amorphous Al₂O₃-SrO-TiO₂-HfO₂ (molar ratio 42.9:22.9:22.9:11.4) by DFT (r2SCAN) (remark: a learned potential made the glass) -> static dielectric constant 11.2